First-principles data

Within PET-MAD-S 1.6+D3(BJ) (machine-learned potential), Cd4 Hg3 S6 Se1 (R3m) (external pressure of 1 GPa) is found to have a minimum optical phonon frequency ω_min at the Γ point (imaginary modes negative) of 13.18 cm-1.